DFT results

ZrSi₂ (Cmcm), off-stoichiometric, +0.2 at.% Si / RPBE + transition-state theory with r2SCAN vibrations (remark: the same calculation in r2SCAN missed its lab check on diffusion in compounds; a lower path may exist) / Arrhenius activation energy at 300 °C of the net-transport (not tracer) diffusivity of Zr (along b): 4.80 eV / log10 of the net-transport (not tracer) diffusivity of Zr in cm²/s at 100 °C (along b): -68.0 / log10 of the net-transport (not tracer) diffusivity of Zr in cm²/s at 300 °C (along b): -45.3 / log10 of the net-transport (not tracer) diffusivity of Zr in cm²/s at 400 °C (along b): -39.1
Zr₂Si (I4/mcm), off-stoichiometric, +0.2 at.% Si / RPBE + transition-state theory with r2SCAN vibrations (remark: the same calculation in r2SCAN missed its lab check on diffusion in compounds; a lower path may exist) / Arrhenius activation energy at 300 °C of the net-transport (not tracer) diffusivity of Zr (in the basal plane): 4.30 eV / log10 of the net-transport (not tracer) diffusivity of Zr in cm²/s at 100 °C (in the basal plane): -59.2 / log10 of the net-transport (not tracer) diffusivity of Zr in cm²/s at 300 °C (in the basal plane): -39.0 / log10 of the net-transport (not tracer) diffusivity of Zr in cm²/s at 400 °C (in the basal plane): -33.4
ZrAl (Cmcm), off-stoichiometric, +0.2 at.% Al / r2SCAN + transition-state theory with r2SCAN vibrations (remark: this method missed its lab check on diffusion in compounds; a lower path may exist) / Arrhenius activation energy at 300 °C of the net-transport (not tracer) diffusivity of Zr (along b): 4.09 eV / log10 of the net-transport (not tracer) diffusivity of Zr in cm²/s at 100 °C (along b): -58.8 / log10 of the net-transport (not tracer) diffusivity of Zr in cm²/s at 300 °C (along b): -39.5 / log10 of the net-transport (not tracer) diffusivity of Zr in cm²/s at 400 °C (along b): -34.1 / prefactor of the net-transport (not tracer) diffusivity of Zr (along b): 0.0003 cm²/s / activation volume of the net-transport (not tracer) diffusivity of Zr (along b): 0.82 atomic volumes
Zr4Al3 (P6/mmm), 0.2 at.% excess Zr / r2SCAN + transition-state theory with r2SCAN vibrations (remark: this method missed its lab check on diffusion in compounds; leaves out a mechanism that could be faster; uses lower magnetic states in which it wasn't relaxed; a lower path may exist) / Arrhenius activation energy at 300 °C of the net-transport (not tracer) diffusivity of Zr (in the basal plane): 2.44 eV / log10 of the net-transport (not tracer) diffusivity of Zr in cm²/s at 100 °C (in the basal plane): -38.9 / log10 of the net-transport (not tracer) diffusivity of Zr in cm²/s at 300 °C (in the basal plane): -27.4 / log10 of the net-transport (not tracer) diffusivity of Zr in cm²/s at 400 °C (in the basal plane): -24.2 / prefactor of the net-transport (not tracer) diffusivity of Zr (in the basal plane): 1e-06 cm²/s / activation volume of the net-transport (not tracer) diffusivity of Zr (in the basal plane): 0.65 atomic volumes
ZrSi (Cmcm), off-stoichiometric, +0.2 at.% Si / r2SCAN + transition-state theory with r2SCAN vibrations (remark: this method missed its lab check on diffusion in compounds; a lower path may exist) / Arrhenius activation energy at 300 °C of the net-transport (not tracer) diffusivity of Zr (along b): 3.66 eV / log10 of the net-transport (not tracer) diffusivity of Zr in cm²/s at 100 °C (along b): -54.1 / log10 of the net-transport (not tracer) diffusivity of Zr in cm²/s at 300 °C (along b): -36.8 / log10 of the net-transport (not tracer) diffusivity of Zr in cm²/s at 400 °C (along b): -32.1 / prefactor of the net-transport (not tracer) diffusivity of Zr (along b): 2e-05 cm²/s / activation volume of the net-transport (not tracer) diffusivity of Zr (along b): 1.28 atomic volumes